r²SCAN+rVV10 predicts that a free-standing (110) slab of monoclinic (P21/c) Hf0.5Zr0.5O2 with 10 cation layers (alternately stacked hafnium and zirconium planes, uncoated) (remark: this method missed its lab check) has a change from the bulk in the spacing between cation layers 7 and 8 (counted from the face with the higher vacuum level) of -4.6 %, a change from the bulk in the spacing between cation layers 8 and 9 (counted from the face with the higher vacuum level) of 7.0 % and a change from the bulk in the spacing between cation layers 9 and 10 (counted from the face with the higher vacuum level) of -15.9 %. ωB97X-D3(BJ) gives gaseous Ru(MeCp)2 (name: bis(methylcyclopentadienyl)ruthenium) a Hirshfeld charge on the Ru atom of 0.30 e and a Hirshfeld charge on each methylcyclopentadienyl ligand of -0.15 e. harmonic transition-state theory on RPBE//rev-vdW-DF2 gives I atom transfer from adsorbed SiCl2I2 to the Si-terminated CoSi2(111) surface, leaving SiCl2I* a log10 of the backward rate constant in s⁻¹ (300 °C, per site at unit coverages) of -0.2 and a log10 of the reaction probability per collision from the gas (300 °C) of -12.2. PBE0-D3(BJ)//ωB97X-D3(BJ) gives the gas-phase reaction WF6 + Si(OCH3)(OSiH3)3 → W(OSi(OSiH3)3)F5 + CH3F (second reactant: a molecular model of a methoxy group; surface modeled: silica) (remark: not checked against measurements) a reaction enthalpy at 298 K of -17.2 kJ/mol. r²SCAN+rVV10 gives the short-circuited TiC(111)/wz-Al0.67Sc0.33N(0001)/TiC(111) heterostructure with each electrode terminated by its Ti plane (interface with P oriented away from the electrode, 8 cation planes in the film, ordered zigzag chains of minority cations, film's in-plane lattice imposed on NaCl-type TiC, abrupt monodomain model) (remark: not checked against measurements; the electrode is strained by up to 7.1%) an areal density of contacts from the film's Al to the electrode's Ti of 21.7 per nm², a shortest length of contacts from the film's Al to the electrode's Ti of 3.19 Å and a mean length of contacts from the film's Al to the electrode's Ti of 3.19 Å. HSE06 predicts that an interstitial Co atom in zinc-blende Si0.5Ge0.5 in F-43m (atomically ordered alloy, minimum-energy site along the migration pathway) (remark: a rival form or path lies close; not checked against measurements) has a relaxation volume (charge +1, Fermi level at the valence band top) of 5.8 Å³ and a relaxation volume (charge +1, Fermi level at the conduction band bottom) of 3.0 Å³. HISS predicts that a molecule of O2 occupying an interstice of the amorphous In2O3 network (site bordering a void, geometry at charge 0: spin-triplet O2, both O atoms without metal bonds) (remark: a learned potential made the glass; not checked against measurements, and a related check on crystals missed; one site in one model; includes a lasting rearrangement of the glass) has a transition level below conduction band (0/-2) of 0.24 eV and a transition level below conduction band (-1/-2) of 0.41 eV. r2SCAN gives Ta incorporated on the Al sublattice in aluminium nitride (AlN) (q = +2) a Bader charge of N (mean over 3 atoms 1.9 Å from the defect's centre) of -2.06 e, a Bader charge of N (one atom 2.0 Å from the defect's centre) of -2.06 e, a Bader charge of N (one atom 2.9 Å from the defect's centre) of -2.39 e, a Bader charge of Al (mean over 3 atoms 3.1 Å from the defect's centre) of 2.40 e and a Bader charge of Al (mean over 7 atoms 3.2 Å from the defect's centre) of 2.40 e. HSE06-D3(BJ)//r²SCAN+rVV10 with a ωB97M-V cluster correction predicts that the etch step (*Si)SiF3 + H2O(g) → *SiH + SiF3(OH)(g) (H2O breaking the last Si-Si back bond; once the site has reacted with 2 HF) on (110)-oriented silicon in which every top surface atom carries one H atom (1.25 nm² supercell) (remark: not checked against measurements) has an adsorption energy before reaction (negative if bound) of -0.15 eV. RPBE//rev-vdW-DF2 gives CH2C(O)N* dissociation into CH2* and NCO* on Cu(111) (remark: not checked against measurements) a reaction energy (each species adsorbed separately) of -0.51 eV. r2SCAN gives orthorhombic Sn2PdCa in Cmcm (r²SCAN meta-GGA geometry, axes labelled b, c, a from longest to shortest) a mean Fermi velocity of 8.30 ×10⁵ m/s. a collision-limit estimate on ωB97M-V//PBE0-D3(BJ) predicts that the gas-phase reaction TiCl4(OMe2) → TiCl4 + Me2O (remark: not checked against measurements; at the collision or kT/h limit) has a log10 of an upper bound on the high-pressure rate constant in s⁻¹ (200 °C) of 13.0. harmonic transition-state theory on r²SCAN+rVV10//rev-vdW-DF2 gives NH2NH* → NH2N* + H* on Mo(321) (remark: the same calculation in rev-vdW-DF2 missed its lab check on barriers) a log10 of the forward rate constant in s⁻¹ (200 °C) of 5.7, a log10 of the forward rate constant in s⁻¹ (300 °C) of 7.1, a log10 of the forward rate constant in s⁻¹ (400 °C) of 8.0 and a log10 of the backward rate constant in s⁻¹ (300 °C, per site at unit coverages) of -0.7. LAK on r²SCAN geometries gives an O atom (of a hydroxyl; neighbours In at 2.23 Å (which has 6 O), In at 2.25 Å (6 O), In at 2.36 Å (6 O); H at 0.989 Å; 0.99 Å from the defect) at interstitial H (charge +1; as a hydroxyl; nearest metals In at 2.6 Å, In at 2.7 Å, In at 2.8 Å, In at 2.9 Å and In at 3.0 Å) in amorphous In-Ga oxide (In:Ga = 3:1) (remark: such values missed their lab check; a learned potential made the glass; includes a lasting rearrangement of the glass) a quadrupole coupling C_Q of ¹⁷O of -5.63 MHz and a field-gradient asymmetry η of 0.22. r²SCAN+rVV10 gives the reaction Si-Si + H2O → Si-OH + H-Si of one molecule with one Si-Si bond in amorphous SiOₓ with x = 1.5 (modelled as Si44O66) (at one 2.31 Å bond picked as typical, with the attacked Si bonded to 1 O and 3 Si, and the leaving Si to 3 O and 1 Si at angles of 105°, 111° and 116° to the bond) (remark: the glass is a bond-switching model) a zero-point correction to the energy of the molecule beside the bond before it reacts (relative to the free gas and the empty glass) of 0.08 eV and a zero-point correction to the reaction energy (from the free gas and the empty glass) of 0.08 eV. HSE06 ΔSCF on r²SCAN geometries predicts that an O atom (neighbours Ga at 1.84 Å (which has 4 O), Zn at 1.92 Å (4 O), In at 2.07 Å (5 O)) in amorphous InGaZnO4 of low density (5.53 g/cm³) (defect-free, quenched sample 8) (remark: not checked against measurements; a learned potential made the glass) has a core-level O 1s binding-energy shift (relative to its element's mean in the defect-free film) of 0.51 eV.